DFT results

At the r2SCAN level, the (001) surface of MoFe₂B₄ (#71) (18.8 Å thick layer) (remark: doubtful: it includes the strain energy of another functional's geometry) shows a surface energy of 2.0 J/m2.
At the rigid-ion Morse (force field) level, the (100) surface of BaSrTiO₄ (#107) (7.9 Å thick layer) shows a surface energy of 1.1 J/m2.
At the r2SCAN level, the (100) surface of orthorhombic perovskite strontium hafnium oxide (#62) (11.6 Å thick layer) shows a surface energy of 1.4 J/m2.
At the PBEsol level, the (112̄0) surface of SrSnMoO₆ (#149) (5.3 Å thick layer) shows a surface energy of 0.7 J/m2.
At the vdW-DF-cx level, the (112̄0) surface of PbCdSSe (#160) (6.1 Å thick layer) (remark: doubtful: it includes the strain energy of another functional's geometry) shows a surface energy of 0.6 J/m2.
According to Buckingham (force field), the (001) surface of TiO2 (Pnma) (9.0 Å film) has a surface energy of 0.7 J/m2. In experiments on TiO2 (rutile, P42/mnm), the mean surface energy is 2.2 J/m² (anhydrous surface).
According to PBE+D3(BJ), the (11-20) surface of CdZnSSe (R3m) (6.0 Å film) (remark: doubtful: it includes the strain energy of another functional's geometry) has a surface energy of 0.6 J/m2.
At the PBEsol level, the (100) surface of Zn₅SeTe₄ (#82) (4.7 Å thick layer) shows a surface energy of 0.5 J/m2.
According to PBEsol, the (001) surface of ε-iron monosilicide (11.2 Å thick layer) (remark: doubtful: it includes the strain energy of another functional's geometry) has a surface energy of 2.7 J/m2.
According to PBE, the (100) surface of ZrTiSi2 (Pmn21) (7.5 Å film) has a surface energy of 1.8 J/m2.
At the r2SCAN level, the (010) surface of W₂MoGeSi₅ (#8) (4.6 Å thick layer) shows a surface energy of 2.2 J/m2.
At the PBEsol level, the (001) surface of rock-salt YN (Fm-3m) (7.4 Å film) (remark: doubtful: it includes the strain energy of another functional's geometry) shows a surface energy of 1.2 J/m2.
According to PBEsol, the (001) surface of face-centered cubic gold (6.2 Å thick layer) has a surface energy of 1.2 J/m2. When Au (fcc, Fm-3m) is measured, the mean surface energy is 1.4 J/m².
At the SevenNet-0+D3(BJ) (machine-learned potential) level, the (100) surface of Mg₆SiGe₂ (#71) (6.8 Å thick layer) shows a surface energy of 1.0 J/m2.
At the PBE level, the (110) surface of chalcopyrite CuInSe2 (I-42d) (8.3 Å film) shows a surface energy of 0.3 J/m2.
According to PBEsol, the (010) surface of titanium monosilicide (TiSi) (#65) (12.3 Å thick layer) has a surface energy of 1.4 J/m2.
According to PBEsol, the (10-10) surface of MgAg (R-3m) (3.5 Å film) has a surface energy of 0.9 J/m2.
At the PBE level, the (100) surface of rutile CrO2 (P42/mnm) (4.4 Å film) shows a surface energy of 0.9 J/m2.
According to SevenNet-0+D3(BJ) (machine-learned potential), the (0001) surface of alpha-quartz SiO2 (P3221) (9.1 Å film) has a surface energy of 2.4 J/m2. When SiO2 (quartz, P3121) is measured, the mean surface energy is 0.78 J/m² (powder).
At the MACE-MPA-0 (machine-learned potential) level, the (100) surface of ZrTiGe2Si2 (C2) (4.4 Å film) shows a surface energy of 1.2 J/m2.
At the PBE level, the (001) surface of Y2HfO5 (Cmcm) (10.9 Å film) shows a surface energy of 1.2 J/m2.
At the PET-OMat-S (machine-learned potential) level, the (010) surface of Ge₄Si₃C (#8) (3.8 Å thick layer) shows a surface energy of 0.7 J/m2.
At the r2SCAN level, the (112̄0) surface of Pt₃NiAl₆ (#156) (8.3 Å thick layer) (remark: doubtful: it includes the strain energy of another functional's geometry) shows a surface energy of 1.6 J/m2.
According to MACE-MPA-0 (machine-learned potential), the (110) surface of fluorite-type Al₂Cu (12.3 Å thick layer) has a surface energy of 1.1 J/m2.
At the r²SCAN+rVV10 level, the (001) surface of MnP-type nickel monosilicide (8.5 Å thick layer) (remark: doubtful: it includes the strain energy of another functional's geometry) shows a surface energy of 2.3 J/m2.
According to PET-OMAD-S (machine-learned potential), the (010) surface of Ta5WC6 (Cmmm) (6.7 Å film) has a surface energy of 1.6 J/m2.
At the rigid-ion Morse (force field) level, the (100) surface of BaCaZr2O6 (Imm2) (5.9 Å film) (remark: doubtful: the cells may differ in a second way, such as a distortion that only some of them made, so their differences needn't come from the stated change) shows a surface energy of 1.8 J/m2.
At the PET-MAD-S 1.6 (machine-learned potential) level, the (100) surface of AgAl₄ (#12) (8.2 Å thick layer) shows a surface energy of 1.0 J/m2.
According to r2SCAN, the (101) surface of ε-TiH2 (I4/mmm) (10.2 Å film) (remark: doubtful: it includes the strain energy of another functional's geometry) has a surface energy of 1.4 J/m2.
At the PBEsol level, the (001) surface of α-tantalum metal (4.9 Å thick layer) shows a surface energy of 2.8 J/m2. When Ta (bcc, Im-3m) is measured, the mean surface energy is 2.8 J/m².
According to PET-OMat-S (machine-learned potential), the (112̄0) surface of MnVC₂ (#187) (5.4 Å thick layer) has a surface energy of 3.0 J/m2.
At the MACE-MPA-0 (machine-learned potential) level, the (110) surface of double perovskite barium yttrium tantalate (#225) (6.0 Å thick layer) shows a surface energy of 1.2 J/m2.